With r2SCAN+rVV10, we obtain for the band of the scissor of CH2 bonded to C and N (mixed with the antisymmetric deformation of CH3 bonded to C; 2 modes per cell) at the reacting site after the step O-H* + O-Hf(NEtMe)3* → (O)2Hf(NEtMe)2* + HNEtMe (earlier: Hf(NEtMe)4 binds at O-H and loses NEtMe as HNEtMe) on a-SiO₂ terminated by OH at an areal density of 4.1 nm⁻² (cell area 1.5 nm²) (remark: not checked against measurements; one small patch, and a learned potential made the glass; the product may have lower forms) a surface-normal component of the infrared intensity per cell of 2.6 km/mol.
Calculations on the gas-phase reaction HfCpCl3 + HOSiH2OSiH2OH → Hf(OSiH2OSiH2OH)CpCl2 + HCl (path: proton relay through the neighboring OH; second reactant: a molecular model of a pair of neighbouring silanols; surface modeled: silica) with transition-state theory with Eckart tunneling on ωB97M-V//ωB97X-D3(BJ) (remark: not checked against measurements; the direct proton transfer may be lower) yield a log10 k_HPL at 100 °C (k in cm³/molecule/s) of -17.9, a log10 k_HPL at 200 °C (k in cm³/molecule/s) of -17.8, a log10 k_HPL at 300 °C (k in cm³/molecule/s) of -17.8 and a log10 k_HPL at 400 °C (k in cm³/molecule/s) of -17.7.
Calculations on NbI₃ (P6₃/mcm, No. 193) with optB88-vdW//rev-vdW-DF2 (remark: not checked against measurements; has imaginary modes; open d shells are described poorly without a U) yield an E_form (from solid Nb and I₂ gas) of -0.8 eV/atom.
Calculations on Pt(MeCp)Me3 adsorbed on bare W(110) (coverage 0.88 per nm², intact) with r2SCAN+rVV10 (remark: partly dissociated, with a bond stretched by over 18%; at best metastable, as a reacted form is lower in r2SCAN+rVV10) yield a shortest Pt-W bond length between adsorbate and surface of 2.83 angstrom, a shortest C-W bond length between adsorbate and surface of 2.19 angstrom, a shortest H-W bond length between adsorbate and surface of 1.91 angstrom, a largest adsorption-induced change in Pt-C bond length of 0.715 angstrom, a largest adsorption-induced change in C-H bond length of 0.124 angstrom and a largest Δd(C-C) on adsorption of 0.108 angstrom.
Calculations on the reaction Al(Me-amd)* → Al* + Me-amd* on Al-terminated θ-CuAl2(001) (Me-amd: N,N'-dimethylacetamidinate) with r2SCAN+rVV10//rev-vdW-DF2 (remark: this method puts whole depositions too far uphill) yield a ΔE_rxn (species adsorbed separately) of -0.28 eV.
With HSE06-D3(BJ) on r2SCAN+rVV10 geometries, we obtain for one HCl molecule on free-standing monolayer h-BN with a ten-atom hole (two fused rings) whose 8 rim atoms each carry one H (the relaxed defect's two sides differ, and one is called the upper, in its physisorption well on the upper side) a calculated band gap at Γ for a periodic sheet of 94 atoms of 5.67 eV.
Calculations on a full inhibitor layer of 1,2,4-triazole (bound by triazole → C2H3N3*) on clean Mo(110) surface (1.54 nm² surface unit cell, packing density 2.6 molecules/nm²) with rev-vdW-DF2//r2SCAN+rVV10 (remark: r2SCAN+rVV10 missed its lab check on layers' densities and losses) yield an average energy change of the reaction per molecule of -4.62 eV and a reaction energy of putting back the most weakly held molecule of -4.38 eV.
With rev-vdW-DF2 on r2SCAN+rVV10 geometries, we obtain for the reaction Y-O + HF → Y-F + H-O of one molecule with one Y-O bond in amorphous Y2Si2O7 (at one 2.19 Å bond picked as typical, with the attacked Y bonded to 7 O, and the leaving O to 1 Si and 2 Y at angles of 97° and 123° to the bond) (remark: the same calculation in r2SCAN+rVV10 missed its lab check on reaction energies; a learned potential made the glass; other bonds change too; the search is unsure in glasses with a metal; the molecule falls apart with no barrier; the attacked bond doesn't fully break) a reaction energy relative to the gas-phase molecule and the pristine glass (negative = exothermic) of -0.45 eV.
With LAK on r2SCAN geometries, we obtain for a Zn atom (neighbours O at 1.90, 1.94, 2.03 and 2.09 Å; nearest metal In at 2.92 Å; 4.38 Å from the defect) at an O vacancy holding one H (charge 0; as H on metal; the missing O was bonded to 2 In, 1 Ga and 1 Zn; nearest metals Zn at 1.6 Å, In at 2.1 Å, In at 2.7 Å, Ga at 3.2 Å and Zn at 3.5 Å) in amorphous InGaZnO4 of low density (5.53 g/cm³) (remark: a learned potential made the glass; this form is never the stable one in HSE06) a s-orbital spin population in the atom's PAW sphere of 0.001 electrons, an on-site p spin magnetisation within the PAW radius of 0.001 electrons and a spin-up minus spin-down d occupation in the atom's PAW sphere of 0.002 electrons.
With r2SCAN+rVV10, we obtain for benzaldehyde adsorbed on β-Si3N4(0001) with 6.0 F and 6.0 NH per nm² (associative (non-dissociative) adsorption at 0.67 nm⁻²) an E_def(surface) of 0.06 eV, an adsorbate contribution to the deformation energy of 0.03 eV, an interaction energy between the deformed adsorbate and the deformed surface of -0.71 eV and a nonlocal dispersion component of E_ads of -0.30 eV.
Calculations on a free-standing (010) film of 8 cation layers cut from non-polar orthorhombic (Pbcn) ZrO2 (indexed on a 5.0 × 5.6 × 5.2 Å cell, bare) with PBEsol on r2SCAN+rVV10 geometries (remark: not checked against measurements) yield an E(parent bulk) − E(monoclinic P21/c bulk) of 159.5 meV per cation.
Calculations on an O atom (bonded to 3 Al at 1.81 to 1.90 Å; 5.2 Å into the amorphous Al2O3 from the interface) in a stack of Ga-terminated GaAs(001) capped with Al₂O₃ with HSE06 ΔSCF (remark: atoms' shifts narrowly missed their lab check; one small model of the interface) yield an O 1s core-level shift with respect to the mean binding energy in the a-Al₂O₃ interior of -0.52 eV.
Calculations on the gas-phase reaction InH2(NiPr2) → InH2(NHiPr) + propene with PBE0-D3(BJ) (remark: not checked against measurements) yield a heat of reaction at 298 K (ΔH, negative if exothermic) of 72.6 kJ/mol and a ΔS_rxn at 298 K and 1 bar of 191 J/(mol K).
With ωB97M-V//ωB97X-D3(BJ), we obtain for the gas-phase dissociative electron attachment e⁻ + GaEt → Ga⁻ + C2H5 (remark: not checked against measurements; an atom's spin-orbit lowering may be too small) a thermodynamic threshold energy at 0 K of 2.22 eV.
With CCSD(T)//PBE0-D3(BJ), we obtain for the gas-phase reaction AlBr3(AsH3) → AlBr3 + AsH3 a bond-breaking enthalpy at 298 K of 58.0 kJ/mol.
Calculations on a Ga atom (bonded to 4 O; to 5 O without the defect; 2.45 Å from the defect) at interstitial H (charge -1; as H on metal; nearest metals In at 1.9 Å, Ga at 2.4 Å, In at 2.6 Å, Ga at 2.9 Å and In at 3.0 Å) in amorphous In-Ga-O with In:Ga = 2:1 with LAK on r2SCAN geometries (remark: such values missed their lab check; a learned potential made the glass; usually not the lowest form at this charge) yield a quadrupole interaction constant C_Q of the ⁷¹Ga nucleus of -18.1 MHz.